- the gas-phase reaction MoOCl4 + SiCl(OSiH3)3 → Mo(OSi(OSiH3)3)Cl5, second reactant: a molecular model of a chloride; surface modeled: silica: ωB97X-D3(BJ) change in entropy from reactants to products at 298 K and 1 bar -208.8 J/(mol K), ZPE correction to ΔH_rxn 5.6 kJ mol⁻¹